1. CCHCHCHCC on Ru(0001): optB88-vdW//rev-vdW-DF2 (remark: the same calculation in rev-vdW-DF2 missed its lab check) reaction energy of formation from gaseous CH₄ and gaseous H₂ 5.82 eV